First-principles data

| Compound | Space group | System | Theory | Remark | Result |
|---|---|---|---|---|---|
| Ti substitutional at the Se site of freestanding single-layer 1T-PtSe2 | - | - | dielectric-dependent range-separated hybrid r2SCAN | the same atoms are lower as another defect; such values missed their lab check | (0/+1) CTL above the VBM 0.21 eV; (0/+1) CTL below the CBM 2.26 eV; CTL (+1/0) w.r.t. vacuum -6.23 eV; (-1/0) CTL above the VBM 1.75 eV; (-1/0) CTL below the CBM 0.72 eV; CTL (0/-1) w.r.t. vacuum -4.69 eV |
| amorphous InGaZnO4 of low density (5.24 g/cm³) | - | O atom (bonded to 2 In and 1 Zn at 1.97 to 2.16 Å), defect-free, quenched sample 2 | r²SCAN | such values missed their lab check; a learned potential made the glass | ¹⁷O NMR quadrupolar coupling parameter C_Q -5.97 MHz; EFG tensor asymmetry 0.80 |
| otherwise clean Si(001)-2×1, with its top layer of Ge | - | reaction C(CH3)3* → H* + CH2C(CH3)2(g) (β-hydride elimination; the group's β H atom goes to a surface Ge atom that is two bonds from its site) at the two atoms of one dimer (Ge-C(CH3)3 and Ge-H), 2.36 nm² cell | RPBE//r2SCAN+rVV10 | not checked against measurements; a spin crossing wasn't calculated; a state with two lone dangling bonds may have a lower, spin-polarized form | forward activation energy 1.87 eV; reverse barrier height with respect to the products in their adsorbed state 0.98 eV; effective energy barrier including the desorption step (largest climb from any state to any later state) 1.87 eV |
| a-In-Ga-O (cation ratio In:Ga = 1:1) | - | O atom (bonded to 1 In and 2 Ga at 1.86 to 2.14 Å), non-defective cell, melt-quench realization 1 | r²SCAN | such values missed their lab check; a learned potential made the glass | ¹⁷O NMR quadrupolar coupling parameter C_Q 4.45 MHz; EFG tensor asymmetry 0.28 |
| gaseous WCl5(NHMe) | - | name: pentachloro(methylamido)tungsten | binary-encounter-Bethe (BEB) theory on Hartree-Fock orbitals with an ωB97M-V threshold | not checked against measurements; Hartree-Fock's electronic state may differ from DFT's | peak electron-impact TICS 23.6 Å²; incident electron energy at maximum ionization cross section 74 eV |
| surface reaction CH3CCCCH(ads) + O(ads) → CH2CCCCH(ads) + OH(ads) on Mo(110) | - | - | r2SCAN+rVV10//rev-vdW-DF2 | not checked against measurements | reaction energy at infinite separation of the adsorbed species 1.19 eV |
| isolated system of one neutral bromine atom and one neutral tellurium atom | - | lowest-energy state found, ratio of the interatomic potential to the unscreened nuclear repulsion | scalar-relativistic r2SCAN | not checked against measurements | screening function at an interatomic distance of 1.3 Å 0.00327; screening function at an interatomic distance of 1.4 Å 0.00235; screening function at an interatomic distance of 1.5 Å 0.00165; screening function at an interatomic distance of 1.6 Å 0.00111; screening function at an interatomic distance of 1.8 Å 0.000407; screening function at an interatomic distance of 2 Å 3.04e-05 |
| the 180° domain wall on (10-10) in wurtzite CuI | - | the zigzag inversion boundary IDB*, at -3% biaxial strain across the polar axis | r²SCAN | not checked against measurements; sensitive to the k-mesh; a lower form on the path isn't counted | domain wall energy density -66.7 mJ/m² |
| scission of surface-bound CCC(CH2)CO into surface-bound CH2CCC and CO on Ru(10-15) | - | - | optB88-vdW//rev-vdW-DF2 | not checked against measurements | reaction energy at infinite separation of the adsorbed species -0.40 eV |
| hydroxyl-terminated β-Ga2O3(010), 5.8 terminal OH and 5.8 bridging OH per nm² | - | reaction O-GaMe2* + O3 → O-GaMe(OOOMe)* (oxidant's insertion; following O-H* + GaMe3 → O-GaMe2* + CH4; the grafted Ga is bonded to one O and one OH of the surface), periodic surface cell, 1.37 nm² | HSE06-D3(BJ)//r2SCAN+rVV10 | not checked against measurements | ΔE_rxn from the separated reactants to the product -3.42 eV |
| NiAl (110) | Pm-3m | - | rev-vdW-DF2 | not checked against measurements | surface energy γ 1.75 J m-2 |
| ScRuSi | Pnma | r2SCAN structure, axes b < a < c | PBEsol + Boltzmann transport with a constant relaxation time | the same calculation in r2SCAN missed its lab check on Hall coefficients for a constant mean free path; so anisotropic that a polycrystal's value can lie far from the mean | low-field ordinary Hall constant at 295 K for a field applied along the a direction (positive if hole-like) 1.35 ×10⁻¹⁰ m³/C; low-field ordinary Hall constant at 295 K for a field applied along the b direction (positive if hole-like) 2.02 ×10⁻¹⁰ m³/C; ordinary Hall resistivity per unit field ρH/B at 295 K for weak B along c (negative for electron-like conduction) 4.20 ×10⁻¹⁰ m³/C; direction-averaged ordinary low-field Hall coefficient RH at 295 K (negative for electrons) 2.52 ×10⁻¹⁰ m³/C |